Computed values

## bare TiN(100) surface, reaction [C6H6N]* + AlHMe2 → Me* + [C6H6N]AlHMe* (AlHMe2 = hydridodimethylaluminium) at a full inhibitor layer of aniline (bound by aniline → C6H6N* + ½ H2; 4.5 per nm²), less one molecule per cell,, cell footprint 1.78 nm², gas pressure set to 10 Pa
transition-state theory on optB88-vdW//r2SCAN+rVV10 results
remark: not checked against measurements; a lower path may exist; from a constrained structure, not a true saddle; in the adsorbed product the ligand only bridges to the surface; its electronic state is in doubt; the top may be a constrained point on the way into the layer; the top of the way in, as none of the reaction's own was located; with estimated vibrations
log10 of the backward rate constant (s⁻¹) at 250 °C: 6.4

## bare Mo(110), inhibitor layer of (dimethylamino)dimethyl(3,3,3-trifluoropropyl)silane (bound by SiMe2(C2H4CF3)(NMe2) → SiC7H15NF3* + ½ H2), 1.54 nm² cell, 0.7 molecules per nm²
r2SCAN+rVV10 results
fraction of surface area covered by the molecules' vdW spheres: 0.36
largest gap diameter: 7.4 angstrom
mean z_top of the molecules above the surface: 5.4 angstrom